Simulation summary

ordered Mg0.5Zn0.5O in R3m, +1% biaxial strain in the (0001) plane | GLLB-SC | theoretical band gap 3.83 eV; vs experiment: Mg0.5Zn0.5O (alloy): band gap 4.5 eV (film)
ScTiPtGa in P4mm | LAK | mean atomic volume 17.2 Å^3/atom
MgTaPt2 in P4/mmm | DFT-LDA | enthalpy of formation -0.76 eV atom⁻¹
LaYTa2O8 in C2 | MACE-MPA-0 (machine-learned potential) | softest optical mode frequency at q = 0 (negative if unstable) 96.64 cm-1